Computed values

SrO, Schottky disorder (per vacancy pair), rock-salt | DFT-HSE06 (remark: not checked against measurements) | E_form for widely separated, fully ionized defects: 4.81 eV
LaAlO3, point defect V(O)⁰, rhombohedral, net charge 0 | RPA+ on r2SCAN's orbitals (remark: this method missed its lab check) | formation energy with the chemical potential set to half the energy of a free O2 molecule: 6.89 eV